Calculated properties

Q: What does EAM (force field) give for Ti3W2Al11 (space group P4mm) (-0.8% uniaxial strain along [110])?
A: The ΔE vs. the undeformed cell is 0.324 meV atom⁻¹ and the uniaxial tensile stress (negative in compression) is -0.772 GPa.

Q: What does DFT (LDA) give for GeSc$_2$Se$_2$Te$_2$ (space group R3m)?
A: The V/N is 24.5 A^3/atom.

Task: estimate the PBE+D3(BJ) result for MoSeTe (space group P-6m2).
Answer: Hill-averaged shear modulus G$_H$ 41.14 GPa, polycrystalline Young's modulus (Hill) 97.95 GPa, C11 160.8 GPa, C12 35.16 GPa and C13 14.93 GPa

Q: What does DFT (PBEsol) give for Ti$_3$Nb$_2$N$_5$ (space group R-3m) ((10-10) in-plane biaxial strain of +0.8%)?
A: The length of lattice vector a is 2.998 Å, the c is 37.82 Å, the ρ$_{calc}$ is 6.715 g/cm3, the mean nearest-neighbour (NN) spacing is 2.128 Å, the distance from nitrogen to the closest atom in its first coordination shell is 2.093 Å and the longest N–neighbour distance in the first coordination sphere is 2.205 Å.